{"formula": "gas-phase ion-pair formation e⁻ + Fe(cod) → Fe⁻ + cod⁺ + e⁻", "case": "cod: 1,5-cyclooctadiene", "xc": "r²SCAN-D4//ωB97X-D3(BJ)", "remark": "not checked against measurements", "thermochemical threshold energy at 0 K [eV]": 9.68}
{"formula": "gas-phase ion-pair formation e⁻ + PtCpMe3 → PtCpMe2⁺ + CH3⁻ + e⁻", "xc": "B2GP-PLYP-D3(BJ)//ωB97X-D3(BJ)", "remark": "not checked against measurements", "thermochemical threshold energy at 0 K [eV]": 9.17}
{"formula": "gas-phase dissociative electron attachment e⁻ + Te(OH)(OtBu) → Te(OtBu) + OH⁻", "xc": "B2GP-PLYP-D3(BJ)//ωB97X-D3(BJ)", "remark": "not checked against measurements", "thermochemical threshold energy at 0 K [eV]": 1.08}
{"formula": "gas-phase ion-pair formation e⁻ + HfH(NMe2) → HfH⁻ + NMe2⁺ (rearranged) + e⁻", "xc": "B2GP-PLYP-D3(BJ)//ωB97X-D3(BJ)", "remark": "not checked against measurements; the spin-orbit correction may lower a closed shell slightly too much", "thermochemical threshold energy at 0 K [eV]": 9.72}
{"formula": "gas-phase ion-pair formation e⁻ + LaCl3(PMe3) → LaCl3⁻ + PMe3⁺ + e⁻", "xc": "r²SCAN-D4//ωB97X-D3(BJ)", "remark": "not checked against measurements", "thermochemical threshold energy at 0 K [eV]": 7.28}
{"formula": "dissociative electron capture by isolated Sc(tBu)Cl₂ molecules forming ScCl₂⁻ plus the tert-butyl radical", "xc": "r²SCAN-D4//ωB97X-D3(BJ)", "remark": "not checked against measurements", "thermochemical threshold energy at 0 K [eV]": 1.09}
{"formula": "the gas-phase dissociative electron attachment e⁻ + YH(NMe2)2 → Y(NMe2)2 + H⁻", "xc": "PBE0-D3(BJ)//ωB97X-D3(BJ)", "remark": "not checked against measurements", "thermochemical threshold energy at 0 K [eV]": 2.32}
{"formula": "gas-phase dissociative electron attachment e⁻ + Co(acac)(CO) → Co(acac)⁻ + CO", "case": "acac: acetylacetonato", "xc": "PBE0-D3(BJ)//ωB97X-D3(BJ)", "remark": "not checked against measurements", "thermochemical threshold energy at 0 K [eV]": 1.49}
{"formula": "gas-phase dissociative electron attachment e⁻ + InMe2(nBu) → InMe2 + nBu⁻", "xc": "CCSD(T)//ωB97X-D3(BJ)", "remark": "not checked against measurements", "thermochemical threshold energy at 0 K [eV]": 2.59}
{"formula": "gas-phase dissociative electron attachment e⁻ + Hf(NHtBu)(OMe)3 → Hf(OMe)3 + NHtBu⁻", "xc": "PBE0-D3(BJ)//ωB97X-D3(BJ)", "remark": "not checked against measurements", "thermochemical threshold energy at 0 K [eV]": 3.55}
{"formula": "the gas-phase dissociative ionization e⁻ + VH(NHMe)3 → V(NHMe)3⁺ + H + 2 e⁻", "xc": "ωB97M-V//ωB97X-D3(BJ)", "remark": "not checked against measurements", "thermochemical threshold energy at 0 K [eV]": 8.71}
{"formula": "gas-phase dissociative electron attachment e⁻ + LaEt2(OH) → LaEt2 + OH⁻", "xc": "PBE0-D3(BJ)//ωB97X-D3(BJ)", "remark": "not checked against measurements", "thermochemical threshold energy at 0 K [eV]": 3.60}
{"formula": "the gas-phase dissociative electron attachment e⁻ + InCl2(iPr-amd) → InCl2⁻ + iPr-amd", "case": "iPr-amd: N,N'-diisopropylacetamidinato", "xc": "ωB97M-V//ωB97X-D3(BJ)", "remark": "not checked against measurements", "thermochemical threshold energy at 0 K [eV]": 0.38}
{"formula": "the gas-phase dissociative electron attachment e⁻ + Ru(CO)(tBu-dad) → Ru(CO) + tBu-dad⁻", "case": "tBu-dad: 1,4-di-tert-butyl-1,4-diazabutadiene", "xc": "ωB97M-V//ωB97X-D3(BJ)", "remark": "not checked against measurements; a ground state's spin is unsure", "thermochemical threshold energy at 0 K [eV]": 2.27}
{"formula": "gas-phase dissociative ionization e⁻ + Hf(NiPr2)(OMe)3 → Hf(OMe)3 + NiPr2⁺ (rearranged) + 2 e⁻", "xc": "r²SCAN-D4//ωB97X-D3(BJ)", "remark": "not checked against measurements", "thermochemical threshold energy at 0 K [eV]": 8.44}
{"formula": "the gas-phase dissociative electron attachment e⁻ + GeH(NMe2)2 → GeH(NMe2) + NMe2⁻", "xc": "CCSD(T)//ωB97X-D3(BJ)", "remark": "not checked against measurements", "thermochemical threshold energy at 0 K [eV]": 0.77}